DFT results

Tl<sub>3</sub>InP<sub>2</sub>Bi<sub>2</sub> (C2) was studied in DFT (PBEsol), where its calculated band gap equals 0.00 eV.

cubic hafnium(IV) nitride was studied in WC, where its calculated band gap equals 0.93 eV. Measurements on it find a band gap of 1.8 eV (cubic Th3P4 type, nearly direct; spectroscopy combined with theory, soft X-ray spectroscopy).

Within TM, Ti2Ta4CN5 (P3m1) is found to have a mean density of states in a window of roughly ±0.4 eV centred on E<sub>F</sub> of 0.414 states/eV per atom, a spin polarisation near the Fermi level of 4.37 % and a max. atomic spin moment m<sub>s</sub> of 0.560 μ_B.

CsRbLi<sub>2</sub>Hg<sub>2</sub>Te<sub>4</sub> (Cmm2) was studied in r2SCAN meta-GGA, where its volume equals 36.2 Å³/atom.

Sr4PbS5 (I4/m) was studied in MACE-MPA-0 (machine-learned potential), where its c<sub>44</sub> equals 23.32 GPa, its ν (Hill average) equals 0.244, its longitudinal sound speed in the polycrystalline material equals 4.549 km s⁻¹, its isotropic aggregate V<sub>S</sub> equals 2.647 km s⁻¹ and its elastic Debye temperature θ<sub>D</sub> equals 289.1 K.

Within DFT-LDA, NiAs-type scandium monotelluride is found to have a calculated band gap of 0.00 eV.

Within HSE06 hybrid DFT, Fr<sub>2</sub>MgH<sub>4</sub> (I4/mmm) is found to have a calculated smallest direct gap of 3.882 eV and a hole effective mass (harmonic mean over directions) of 0.916 m0.

MnNi<sub>7</sub> (Fm-3m) was studied in r2SCAN+rVV10, where its volume equals 10.7 Å³/atom.